First-principles data

Formula & Symmetry & System & Method & Remark & Highest phonon wavenumber at q = 0 (without LO–TO splitting) [cm⁻¹] \\
\hline
Cd$_{2}$OS & P3m1, trigonal & under an applied pressure of 1 GPa & GGA-PBEsol & without LO-TO splitting & 418 \\